We ran r2SCAN meta-GGA on Pb4SSeSn2Te4 [C2, monoclinic] (remark: doubtful: the cell and its end members may not have kept one structure) and found that its mixing enthalpy with respect to Imm2 Pb2SnSeTe2 and Imm2 Pb2SnSTe2 is -0.047 meV atom⁻¹.